We ran DFT-HSE06 on BeCO3 (Cc) and found that its theoretical smallest direct gap is 7.98 eV and its mass per unit volume is 2.12 g/cc. We ran DFT-PBEsol on FeCoBi₂O₆ (P4mm) and found that its theoretical smallest direct gap is 0.38 eV. We ran HSEsol on AcKSiS₄ (P2₁/m) and found that its theoretical smallest direct gap is 3.71 eV, its mass per unit volume is 3.79 g/cc and its ΔE vs. competing phases is -39 meV per atom. When MoBeO₄ (P6₃) is calculated with DFT-HSE06, the theoretical smallest direct gap is 5.48 eV. We ran r²SCAN+rVV10 on CsHBr₂ (I4/mcm) and found that its theoretical smallest direct gap is 5.23 eV. We ran r²SCAN+U on Ni₂NaKF₆ (Fm3̄m) and found that its theoretical smallest direct gap is 5.14 eV. We ran DFT-HSE06 on ZnCuYP₂ (P3m1) and found that its theoretical smallest direct gap is 1.40 eV. When Al2ZnTe4 (I-4) is measured, the density is 4.95 g/cm³ (defect chalcopyrite, structure assignment uncertain). We ran HSEsol on Al₂ZnTe₄ (I4̄) and found that its theoretical smallest direct gap is 2.52 eV, its mass per unit volume is 4.99 g/cc and its ΔE vs. competing phases is -27 meV per atom. When Cs3NbTe4 (P-421c) is calculated with DFT-HSE06, the theoretical smallest direct gap is 2.08 eV. We ran DFT-HSE06 on CaCuAs (P63/mmc) and found that its theoretical smallest direct gap is 1.20 eV, its mass per unit volume is 4.91 g/cc and its ΔE vs. competing phases is -130 meV per atom. We ran DFT-PBE on CrBiS₃ (Cmcm) and found that its theoretical smallest direct gap is 1.21 eV. When YbAsO₄ (I4₁/amd) is calculated with DFT-r2SCAN, the theoretical smallest direct gap is 0.95 eV.